| Crystal | Space group | Case | Method | Semilocal ionisation energy [eV] | Semilocal electron affinity [eV] |
|---|---|---|---|---|---|
| BeGeN2 | Pna21 | (010) surface | r²SCAN | 6.42 | 2.28 |